Simulation summary

1. TaZrMo2P4 (space group Pmm2): PET-OMAD-S (machine-learned potential) (remark: without LO-TO splitting) highest optical phonon frequency at Γ 420 cm^-1
2. tetragonal LaPt₂Zn₂ (space group P4/mmm): r2SCAN unit-cell edge length a 4.158 Å, length of lattice vector c 5.667 Å, volumetric mass density 11.18 g cm⁻³, mean nearest-neighbour distance 2.692 Å
3. tetragonal ScIrPdIn (space group I4̄m2): PBEsol min. optical phonon freq. at Γ (imag. as negative) 111.9 cm^-1
4. cubic PtAg₃ (space group Pm3̄m): r2SCAN+SOC formation energy per atom 0.00 eV atom⁻¹
5. tetragonal Zn₄S₂SeTe (space group I4̄2m): PBEsol min. optical phonon freq. at Γ (imag. as negative) 72.12 cm^-1
6. trigonal Al₆N₄PAs (space group P3m1): PBEsol (remark: without LO-TO splitting) highest optical phonon frequency at Γ 764 cm^-1
7. Zr2Al (space group I4/mcm): TM volume 20.7 Å³/atom
8. cubic Ta₃Mo₅ (space group Im3̄m), on the lattice of V3Mo5: optB88-vdW electronic DOS in a window of about ±0.2 eV centered on the Fermi energy 0.452 states/eV per atom